Crystal  System  Theory  Remark  Mean initial-state O 1s binding energy shift relative to the average in the SnO interior [eV]  Minimum initial-state ΔBE(O 1s) vs. mean line in the SnO interior [eV]  Maximum initial-state O 1s binding energy shift relative to the average line inside the SnO [eV]
a-Al2O3 on SnO(001)  model's 7 O atoms bonded to four Al in the amorphous Al2O3 in a stack  PBEsol on HSE06+D3(BJ) geometries  atoms' shifts narrowly missed their lab check; one small model of the interface; includes this model's interface dipole  -0.05  -0.74  0.43